## nickel disilicide (NiSi2) (Fm-3m, no. 225), antisite disorder, long-range order parameter 0.74, where 1 is ordered and 0 random
GGA-PBEsol results
shortest distance from Ni to the nearest Ni: 2.37 Å
shortest distance from Ni to the nearest Si: 2.17 Å
shortest distance from Si to the nearest Si: 2.26 Å

## Ni2Al3 (P-3m1), randomly placed Ni atoms on Al sites, 6.0 per 100 lattice sites, or 10% of the Al sites
GGA-PBEsol results
shortest distance from Ni to the nearest Ni: 2.33 Å
shortest distance from Ni to the nearest Al: 2.31 Å
shortest distance from Al to the nearest Al: 2.66 Å